Calculated properties

| Crystal | Symmetry | Theory | Mean electron effective mass [electron masses] |
|---|---|---|---|
| triclinic Co1 Mn2 O6 Ta1 | P1, triclinic | r²SCAN | 2.52 |